Relaxed structures from a DFT study of Si on Ga's site at the As core of the Frank partial of vacancy type in GaAs (F-43m)

They can include metastable forms and reference structures, such as a clean host or a free molecule. Learned potentials proposed many of the starting structures, and made any amorphous part.

The defect in the dipole's cell (As308Ga307Si, charge +1), relaxed in r2SCAN:
616
Lattice="21.3215 -21.2769 -1.8854 20.0624 21.2769 1.9412 0 0 16.0337" pbc="T T T"
As 23.966 -11.872 0.043
Ga 26.285 -11.044 0.014
As 26.289 -8.586 0.024
Ga 21.697 -7.749 0.045
Ga 28.539 -7.627 -0.007
As 33.074 -7.479 0.021
Ga 7.864 -6.631 0.045
Ga 35.273 -6.269 0.043
As 21.707 -5.303 0.043
As 28.514 -5.218 0.013
As 14.832 -4.935 0.049
Ga 24.009 -4.543 0.032
As 7.906 -4.173 0.038
Ga 30.556 -3.891 0.025
As 35.279 -3.741 0.043
Ga 3.353 -2.961 0.024
Ga 37.637 -2.851 0.049
As 24.106 -2.109 0.028
Ga 29.55 -1.704 0.028
Ga 19.557 -1.171 0.046
Ga 26.373 -1.227 0.014
As 3.493 -0.476 0.02
As 37.706 -0.354 0.043
Ga 8.381 0.036 0.042
As 19.103 -18.338 0.088
Ga 21.49 -17.576 0.089
As 21.581 -15.112 0.068
Ga 23.937 -14.336 0.051
Ga 16.944 -14.087 0.071
As 16.996 -11.619 0.061
Ga 19.342 -10.939 0.059
Ga 12.433 -10.393 0.068
As 19.374 -8.488 0.055
As 12.442 -7.941 0.079
Ga 14.804 -7.374 0.053
Ga 17.182 -4.33 0.058
Ga 10.256 -3.545 0.127
As 17.235 -1.908 0.058
Ga 12.493 -0.696 0.225
Ga 15.012 2.172 0.217
Ga 10.916 3.576 0.425
As 10.278 -1.246 0.911
As 12.67 1.708 0.955
Ga 9.564 7.43 1.68
As 9.574 9.927 1.831
As 7.391 6.146 1.915
As 14.097 7.668 1.919
As 16.313 11.029 1.945
Ga 11.688 11.305 1.894
As 18.638 14.325 1.949
Ga 27.468 -14.298 2.001
As 27.477 -11.799 2.018
Ga 22.81 -11.038 2.049
Ga 29.702 -10.667 1.958
As 22.836 -8.58 2.048
As 29.771 -8.197 2.002
Ga 25.147 -7.766 2.03
Ga 31.894 -6.8 2.022
As 25.149 -5.315 2.035
Ga 27.411 -4.396 2.017
As 31.89 -4.288 2.029
As 4.476 -3.85 2.034
Ga 6.855 -3.177 2.032
Ga 34.054 -2.939 2.039
As 20.689 -2.016 2.044
As 27.729 -1.964 2.023
Ga 23.001 -1.25 2.036
As 7.003 -0.668 2.033
As 34.064 -0.308 2.035
Ga 4.723 0.304 2.041
Ga 38.948 0.457 2.043
Ga 31.875 0.994 2.025
As 23.019 1.177 2.035
Ga 25.324 1.954 2.026
As 4.975 2.804 2.013
As 32.16 3.477 2.017
Ga 7.402 3.577 2.015
Ga 34.543 4.036 2.019
As 25.318 4.361 2.016
As 18.547 4.536 2.032
Ga 27.662 4.933 2.015
Ga 20.843 5.314 2.017
As 34.653 6.524 2.008
As 27.735 7.365 2
As 20.857 7.75 1.988
Ga 30.113 7.872 2.004
Ga 23.174 8.487 1.992
Ga 16.347 8.591 1.965
As 30.129 10.329 1.996
As 23.193 10.927 1.978
Ga 25.533 11.609 1.987
Ga 18.62 11.871 1.959
As 25.562 14.052 1.98
Ga 20.979 15.107 1.96
As 21.041 17.565 1.953
As 22.675 -18.404 2.098
Ga 17.933 -17.48 2.089
As 25.122 -15.144 2.054
As 18.059 -14.997 2.078
Ga 20.42 -14.268 2.072
As 20.474 -11.803 2.064
As 13.548 -11.33 2.067
Ga 15.897 -10.707 2.07
As 15.92 -8.255 2.067
As 8.968 -7.572 2.053
Ga 18.267 -7.619 2.063
Ga 11.337 -7.03 2.095
As 18.295 -5.181 2.062
As 11.352 -4.591 2.102
Ga 20.61 -4.453 2.052
Ga 13.728 -4.131 2.075
As 13.804 -1.725 2.058
Ga 16.151 -1.101 2.088
As 16.287 1.302 2.07
Ga 18.551 2.11 2.051
Ga 13.988 5.289 2.169
As 11.595 4.721 2.713
As 12.786 1.477 3.427
As 10.832 6.885 3.686
Ga 12.896 8.27 3.905
As 12.891 10.701 3.919
Ga 15.131 11.771 3.945
As 15.147 14.247 3.937
As 17.498 17.599 3.943
As 19.965 20.879 3.936
Ga 26.275 -11.041 4.026
As 26.283 -8.583 4.034
Ga 28.523 -7.605 4.003
As 33.072 -7.471 4.032
Ga 35.273 -6.263 4.049
As 28.505 -5.204 4.023
Ga 24.013 -4.546 4.045
As 7.895 -4.171 4.048
Ga 30.555 -3.889 4.029
As 35.277 -3.737 4.042
Ga 3.332 -2.965 4.026
As 24.102 -2.111 4.049
Ga 29.547 -1.703 4.011
Ga 26.372 -1.237 4.04
As 3.438 -0.479 4.016
As 37.704 -0.352 4.046
Ga 1.122 0.399 4.004
As 30.538 0.495 4.035
Ga 35.357 0.517 4.029
As 26.407 1.145 4.045
Ga 21.898 2.024 4.034
Ga 15.107 2.117 4.003
As 35.616 3.05 4.027
Ga 3.747 3.657 3.983
As 28.745 4.116 4.038
As 21.935 4.457 4.024
Ga 31.131 4.482 4.034
Ga 24.242 5.197 4.034
Ga 17.47 5.361 4.046
As 31.217 6.94 4.014
Ga 33.58 7.488 4.016
As 24.285 7.625 3.995
As 17.452 7.787 3.985
Ga 26.624 8.279 3.984
Ga 19.752 8.594 3.995
As 26.646 10.709 3.984
As 19.752 11.037 3.971
Ga 29.018 11.252 3.999
Ga 22.08 11.797 3.98
As 22.112 14.249 3.969
Ga 24.464 14.96 3.982
Ga 17.466 15.13 3.95
Ga 19.867 18.401 3.951
As 19.099 -18.336 4.097
Ga 21.484 -17.574 4.097
As 21.578 -15.11 4.078
Ga 23.934 -14.333 4.062
Ga 16.944 -14.091 4.084
As 23.96 -11.87 4.054
As 16.997 -11.62 4.081
Ga 19.344 -10.94 4.072
Ga 12.447 -10.412 4.073
As 19.375 -8.488 4.072
As 12.465 -7.971 4.074
Ga 21.7 -7.75 4.058
Ga 14.82 -7.375 4.088
Ga 7.861 -6.641 4.051
As 21.708 -5.304 4.06
As 14.854 -4.939 4.094
Ga 17.201 -4.335 4.077
Ga 10.272 -3.681 4.137
Ga 37.634 -2.848 4.056
As 17.291 -1.916 4.075
Ga 19.595 -1.169 4.056
Ga 12.69 -0.863 4.056
Ga 8.193 0.054 4.082
As 19.605 1.264 4.064
As 8.553 2.565 4.067
As 15.205 4.503 4.089
Ga 11.026 2.963 4.315
As 10.326 -1.249 4.713
Ga 28.621 1.827 4.798
Ga 9.506 7.365 5.77
As 9.586 9.892 5.816
Ga 29.704 -10.664 5.948
As 7.327 6.15 5.888
As 13.994 7.509 5.941
Ga 11.683 11.313 5.915
Ga 27.47 -14.298 6.035
As 27.48 -11.799 6.026
As 29.773 -8.191 5.996
Ga 25.152 -7.767 6.046
Ga 31.89 -6.783 6.029
As 25.153 -5.316 6.049
Ga 27.417 -4.398 6.038
As 31.888 -4.272 6.037
As 4.462 -3.848 6.034
Ga 6.832 -3.178 6.049
Ga 34.07 -2.949 6.048
As 27.748 -1.967 6.039
As 34.129 -0.335 6.045
Ga 4.643 0.331 6.018
Ga 31.938 0.873 6.036
Ga 25.231 1.913 6.038
Ga 18.467 2.115 6.05
As 4.936 2.818 5.993
As 32.158 3.414 6.027
Ga 7.349 3.604 6.008
Ga 34.531 4.026 6.032
As 25.355 4.341 6.022
Ga 27.684 5.062 6.02
Ga 20.85 5.305 6.033
As 34.653 6.515 6.024
As 27.719 7.458 6.008
As 20.878 7.744 5.992
Ga 30.114 7.885 6.013
Ga 16.261 8.518 5.978
Ga 23.19 8.489 5.998
As 30.138 10.335 6.005
As 23.197 10.927 5.985
As 16.282 10.978 5.956
Ga 25.541 11.588 5.993
Ga 18.595 11.844 5.97
As 25.563 14.038 5.986
As 18.621 14.305 5.959
Ga 20.965 15.094 5.969
As 21.025 17.556 5.96
As 22.674 -18.403 6.105
Ga 17.936 -17.481 6.102
As 25.123 -15.143 6.067
As 18.061 -14.999 6.091
Ga 20.422 -14.268 6.086
As 20.477 -11.803 6.078
As 13.546 -11.321 6.089
Ga 22.813 -11.039 6.064
Ga 15.896 -10.702 6.092
As 22.84 -8.58 6.062
As 15.917 -8.246 6.104
As 8.974 -7.573 6.057
Ga 18.266 -7.617 6.083
Ga 11.357 -7.091 6.081
As 18.29 -5.179 6.09
As 11.402 -4.664 6.075
Ga 20.605 -4.453 6.07
Ga 13.74 -4.034 6.09
As 20.668 -2.017 6.081
As 13.859 -1.595 6.078
Ga 22.982 -1.257 6.059
Ga 16.208 -1.05 6.07
As 6.904 -0.644 6.055
Ga 38.938 0.458 6.058
As 22.948 1.171 6.051
As 16.153 1.356 6.069
As 18.553 4.54 6.057
Ga 14.021 5.071 6.123
As 12.057 3.51 6.512
As 10.341 -1.2 7.27
Ga 28.621 1.831 7.271
As 10.66 6.921 7.821
Ga 12.629 -0.501 7.897
Ga 8.307 0.175 7.929
Ga 12.833 8.207 7.931
As 12.871 10.662 7.925
Ga 15.112 11.76 7.95
As 15.138 14.242 7.945
Ga 26.288 -11.044 8.046
As 26.294 -8.588 8.047
Ga 28.545 -7.631 8.026
As 33.068 -7.457 8.04
As 28.519 -5.221 8.037
As 7.911 -4.166 8.037
Ga 30.558 -3.89 8.046
Ga 10.272 -3.615 7.969
Ga 3.346 -2.957 8.039
Ga 29.551 -1.704 8.048
Ga 26.374 -1.231 8.037
As 3.468 -0.47 8.043
Ga 1.139 0.399 8.025
As 30.537 0.497 8.035
As 26.408 1.15 8.03
As 8.544 2.842 8.047
As 35.619 3.049 8.039
Ga 3.741 3.659 7.991
As 28.743 4.125 8.01
As 21.946 4.456 8.036
Ga 31.132 4.484 8.016
Ga 24.25 5.196 8.011
As 31.219 6.943 8.017
Ga 33.58 7.494 8.028
As 24.285 7.625 8.009
As 17.477 7.806 7.973
Ga 26.625 8.278 8.029
Ga 19.774 8.604 7.985
As 26.647 10.71 8.009
As 19.761 11.045 7.975
Ga 29.02 11.249 8.007
Ga 22.088 11.802 7.986
As 22.114 14.253 7.976
Ga 24.465 14.961 7.982
Ga 17.46 15.128 7.959
As 17.493 17.599 7.951
Ga 19.864 18.403 7.961
As 19.96 20.882 7.958
As 19.108 -18.337 8.108
Ga 21.496 -17.576 8.113
As 21.586 -15.113 8.091
Ga 23.943 -14.337 8.081
Ga 16.947 -14.088 8.095
As 23.97 -11.874 8.066
As 17.001 -11.619 8.093
Ga 19.347 -10.938 8.084
Ga 12.439 -10.392 8.097
As 19.378 -8.486 8.086
As 12.449 -7.936 8.111
Ga 21.702 -7.749 8.07
Ga 14.799 -7.323 8.106
Ga 7.873 -6.635 8.055
Ga 35.272 -6.26 8.062
As 21.709 -5.302 8.073
As 14.816 -4.862 8.129
Ga 24.013 -4.544 8.056
Ga 17.178 -4.307 8.09
As 35.277 -3.735 8.061
Ga 37.635 -2.848 8.069
As 24.106 -2.109 8.059
As 17.22 -1.883 8.12
Ga 19.548 -1.16 8.091
As 37.705 -0.351 8.069
Ga 35.358 0.517 8.062
As 19.568 1.271 8.063
Ga 21.874 2.023 8.06
Ga 15.056 2.132 8.107
As 15.222 4.526 8.135
Ga 17.479 5.389 8.068
Ga 10.563 4.469 8.186
As 12.655 1.896 8.334
Ga 9.446 7.586 9.81
As 7.336 6.203 9.946
As 14.11 7.655 9.922
As 9.525 10.035 9.887
Ga 11.682 11.336 9.92
Ga 29.697 -10.654 10.049
Ga 27.416 -4.397 10.04
As 4.499 -3.83 10.041
Ga 6.885 -3.164 10.037
As 27.736 -1.965 10.044
As 7.114 -0.645 9.981
Ga 4.778 0.313 10.015
Ga 31.877 0.994 10.043
Ga 25.311 1.955 10.044
As 4.923 2.82 10.012
As 32.161 3.478 10.036
Ga 7.291 3.644 10
Ga 34.546 4.036 10.042
As 25.316 4.363 10.037
Ga 27.66 4.935 10.034
Ga 20.869 5.318 10.041
As 34.656 6.524 10.036
As 27.737 7.368 10.019
As 20.868 7.754 10.003
Ga 30.115 7.874 10.023
Ga 23.183 8.492 10.009
Ga 16.359 8.596 9.97
As 30.134 10.332 10.016
As 23.2 10.933 9.994
As 16.313 11.033 9.958
Ga 25.541 11.614 10.001
Ga 18.622 11.874 9.975
As 25.569 14.06 9.991
As 18.638 14.327 9.966
Ga 20.98 15.109 9.978
As 21.037 17.568 9.969
As 22.688 -18.406 10.125
Ga 17.939 -17.484 10.11
As 25.128 -15.15 10.092
As 18.064 -15.003 10.097
Ga 20.424 -14.272 10.095
Ga 27.468 -14.294 10.072
As 20.48 -11.808 10.084
As 27.477 -11.795 10.061
As 13.545 -11.313 10.099
Ga 22.815 -11.042 10.072
Ga 15.894 -10.691 10.093
As 22.843 -8.584 10.069
As 15.913 -8.231 10.1
As 29.769 -8.186 10.052
Ga 25.153 -7.77 10.054
Ga 18.263 -7.603 10.088
As 8.975 -7.543 10.069
Ga 11.327 -6.937 10.079
Ga 31.895 -6.795 10.054
As 25.155 -5.319 10.055
As 18.281 -5.162 10.095
As 11.315 -4.454 10.068
Ga 20.601 -4.445 10.077
As 31.891 -4.284 10.052
Ga 13.669 -3.911 10.114
Ga 34.054 -2.937 10.06
As 20.671 -2.006 10.085
As 13.594 -1.402 10.136
Ga 22.988 -1.245 10.064
Ga 16.053 -1.038 10.115
As 34.064 -0.307 10.055
Ga 38.954 0.458 10.07
As 22.999 1.182 10.058
As 16.199 1.351 10.095
Ga 18.494 2.119 10.076
As 18.579 4.544 10.059
Ga 14.052 5.267 10.125
As 11.603 4.782 10.469
As 10.857 6.878 11.659
Ga 12.905 8.283 11.896
As 12.895 10.713 11.926
Ga 28.519 -7.598 12.043
Ga 3.364 -2.956 12.047
Ga 29.552 -1.702 12.033
As 3.528 -0.471 12.032
Ga 8.33 0.054 12.024
Ga 1.18 0.395 12.021
Ga 35.358 0.516 12.05
As 8.405 2.598 12.016
As 35.621 3.048 12.048
Ga 3.758 3.65 12.03
As 31.218 6.946 12.033
Ga 33.579 7.498 12.04
As 24.289 7.632 12.015
As 17.468 7.806 11.995
Ga 26.629 8.29 12.002
Ga 19.767 8.606 12.007
As 26.656 10.725 12.001
As 19.763 11.049 11.986
Ga 29.03 11.272 12.015
Ga 15.135 11.779 11.959
Ga 22.091 11.809 11.995
As 15.15 14.253 11.952
As 22.126 14.262 11.985
Ga 24.48 14.976 11.997
Ga 17.47 15.135 11.968
As 17.503 17.603 11.961
Ga 19.874 18.404 11.972
As 19.975 20.882 11.971
As 19.109 -18.34 12.118
Ga 21.497 -17.581 12.125
As 21.582 -15.117 12.101
Ga 23.937 -14.341 12.093
Ga 16.944 -14.094 12.097
As 23.961 -11.876 12.078
As 16.999 -11.624 12.09
Ga 26.275 -11.045 12.063
Ga 19.345 -10.941 12.086
Ga 12.436 -10.35 12.087
As 26.284 -8.586 12.061
As 19.378 -8.489 12.083
As 12.431 -7.885 12.089
Ga 21.701 -7.751 12.072
As 33.079 -7.483 12.052
Ga 14.787 -7.307 12.089
Ga 7.876 -6.605 12.072
Ga 35.276 -6.266 12.068
As 21.711 -5.304 12.072
As 28.506 -5.198 12.051
As 14.796 -4.844 12.1
Ga 24.014 -4.544 12.06
Ga 17.163 -4.299 12.097
As 7.921 -4.133 12.063
Ga 30.558 -3.888 12.054
As 35.28 -3.739 12.06
Ga 10.278 -3.529 12.132
Ga 37.637 -2.849 12.075
As 24.107 -2.11 12.062
As 17.198 -1.874 12.103
Ga 19.533 -1.152 12.077
Ga 26.375 -1.232 12.054
As 37.706 -0.352 12.066
As 30.538 0.497 12.051
As 26.409 1.15 12.056
As 19.556 1.279 12.093
Ga 21.867 2.028 12.055
Ga 15.116 2.168 12.097
Ga 10.748 3.226 12.077
As 28.746 4.123 12.056
As 15.225 4.545 12.095
As 21.934 4.461 12.056
Ga 31.133 4.486 12.052
Ga 24.243 5.202 12.058
Ga 17.494 5.384 12.057
Si 12.538 -0.657 12.264
As 12.705 1.718 12.316
As 10.348 -1.174 12.776
Ga 28.623 1.832 12.81
As 7.39 6.134 13.931
Ga 9.645 7.25 13.88
As 14.02 7.577 13.938
As 9.629 9.819 13.855
Ga 11.69 11.295 13.937
As 27.495 -11.818 14.047
Ga 29.731 -10.7 13.966
As 29.781 -8.218 14.015
Ga 31.894 -6.799 14.048
Ga 25.233 1.917 14.047
As 4.977 2.803 14.036
As 32.159 3.414 14.043
Ga 34.531 4.026 14.048
As 25.358 4.346 14.042
Ga 27.688 5.07 14.039
As 34.652 6.516 14.041
As 27.723 7.468 14.026
As 20.874 7.748 14.012
Ga 30.119 7.899 14.03
Ga 16.285 8.545 13.986
Ga 23.189 8.495 14.017
As 30.139 10.354 14.023
As 23.204 10.936 14.002
As 16.296 10.998 13.969
Ga 25.549 11.604 14.011
Ga 18.607 11.858 13.986
As 25.578 14.058 14.003
As 18.634 14.317 13.975
Ga 20.979 15.105 13.986
As 21.048 17.566 13.976
As 22.695 -18.407 14.132
Ga 17.934 -17.484 14.116
As 25.142 -15.153 14.088
As 18.059 -15.002 14.103
Ga 20.418 -14.27 14.1
Ga 27.501 -14.327 14.061
As 20.474 -11.806 14.09
As 13.538 -11.304 14.09
Ga 22.807 -11.039 14.079
Ga 15.892 -10.7 14.087
As 22.837 -8.581 14.076
As 15.911 -8.247 14.076
Ga 25.146 -7.763 14.062
As 8.972 -7.554 14.079
Ga 18.26 -7.616 14.084
Ga 11.337 -6.99 14.121
As 25.152 -5.313 14.063
As 18.283 -5.179 14.083
As 11.326 -4.545 14.139
Ga 20.599 -4.454 14.073
Ga 27.412 -4.386 14.055
As 31.892 -4.284 14.057
Ga 13.673 -3.997 14.124
As 4.486 -3.842 14.056
Ga 6.864 -3.163 14.073
Ga 34.07 -2.955 14.066
As 20.661 -2.018 14.069
As 27.75 -1.958 14.054
Ga 22.977 -1.255 14.061
Ga 16.103 -1.023 14.117
As 7.053 -0.656 14.062
As 34.127 -0.339 14.061
Ga 4.76 0.301 14.057
Ga 38.955 0.456 14.07
Ga 31.938 0.873 14.052
As 22.951 1.173 14.055
Ga 18.441 2.118 14.109
Ga 7.39 3.597 14.071
As 11.997 3.622 14.138
As 18.525 4.546 14.09
Ga 13.986 5.153 14.072
Ga 20.831 5.308 14.06
As 13.696 -1.518 14.179
As 16.107 1.382 14.177
Ga 28.623 1.832 15.282
As 10.91 6.587 15.831
Ga 12.818 8.187 15.941
As 12.891 10.649 15.939
Ga 1.161 0.395 16.033
As 30.536 0.497 16.05
As 26.41 1.153 16.04
Ga 3.775 3.646 16.028
As 28.746 4.126 16.024
Ga 31.133 4.486 16.031
Ga 24.247 5.2 16.029
As 31.218 6.946 16.031
Ga 33.576 7.505 16.036
As 24.285 7.629 16.026
As 17.458 7.799 15.996
Ga 26.625 8.286 16.047
Ga 19.759 8.597 16.005
As 26.649 10.718 16.027
As 19.759 11.041 15.992
Ga 29.021 11.267 16.026
Ga 15.119 11.758 15.967
Ga 22.086 11.802 16.003
As 15.145 14.242 15.961
As 22.12 14.255 15.993
Ga 24.472 14.968 16.004
Ga 17.465 15.131 15.975
As 17.503 17.601 15.967
Ga 19.877 18.403 15.977
As 19.986 20.881 15.965
Ga 35.358 0.514 16.073
As 19.602 1.261 16.073
Ga 21.898 2.022 16.07
As 8.586 2.648 16.086
As 35.618 3.047 16.052
As 21.941 4.456 16.054
Ga 17.397 5.376 16.088
As 15.095 4.56 16.152
